Computed values

## methylated amorphous SiO2 (a model of SiOCH), with 2.8 Si-CH3 and 1.4 OH per nm², (tert-butyl)(dimethylamino)dimethylsilane adsorbed, 1.45 nm² cell
r²SCAN+rVV10 results
remark: one patch of a glass that a learned potential made; the slab may have a lower form
change in the cell's dipole moment on adsorption (positive if its positive end points outward): 0.37 e Å
zero-point correction to the adsorption energy: 0.06 eV
harmonic entropy of adsorption (250 °C, 1 bar): -212 J/(mol K)